Formula & Space group & Case & Method & Remark & Result \\
\hline
Mo7WLa16O48 & Cm, monoclinic & - & hybrid DFT (HSE06) & - & volume 16.1 Å³ per atom \\
InZnAsTe & R3m, rhombohedral & - & r2SCAN+rVV10 & no self-trapped carrier was found & hole self-trapping energy 0.00 eV \\
Nb3YO9 & C2/c, monoclinic & - & DFT (r2SCAN) & - & energy of the cheapest swap of two unlike atoms 1.69 eV \\
CaCu5-type Ni5La(21-31) slab & - & - & DFT (r2SCAN) & - & surface energy 1.88 J/m² \\
Cu24P7NSe16S16 & Cm, monoclinic & - & HSEsol & - & calculated band gap 0.99 eV \\
Rh2PdSe4 & Fd-3m, cubic & - & DFT (r2SCAN) & - & magnetic moment 0.00 μB per atom \\
AlAuLu & P-62m, hexagonal & - & DFT (PBEsol) & - & calculated band gap 0.00 eV \\
Sc2La2SrO7 & I4/mmm, tetragonal & - & hybrid DFT (HSE06) & - & complexity factor of the electrons in HSE06 0.9; electron mass in HSE06, in the lightest direction 0.70 mₑ; electron mass in HSE06, in the heaviest direction 1.24 mₑ; least vertical distance from the electrons' band to the next, near its edge, in HSE06 0.63 eV; assured complexity factor of the electrons in HSE06 0.9; assured density-of-states mass of the electrons in HSE06 0.78 mₑ \\
Sr2GeO4 & Pna2_1, orthorhombic & hydrogen interstitial (H(i)) & derived from the study of a defect (r2SCAN, against HSE06's band edges), and from the study of self-trapping (r2SCAN, with the carrier's self-interaction removed) & - & cost of replacing a hole by a proton -1.15 eV \\
Zr4CuSi & P4/mcc & - & DFT (r2SCAN) & the magnetic order is undecided & magnetic moment 0.11 μB per atom \\
Sc2TiIr5B2 & P4/mbm & face: (1 0 0) & DFT (r2SCAN) & - & surface energy of the lowest termination of (100) 2.41 J/m²; work function of the lowest termination of (100) 4.46 eV \\
GaInCuAgTe4 & I-4, tetragonal & oxygen interstitial (O(i)) & the study of a defect (r2SCAN+rVV10, against HSE06's band edges) & - & defect's formation energy in mid-gap, under the growth that favours it 2.06 eV; interstitial's formation energy in mid-gap, from its element -0.77 eV \\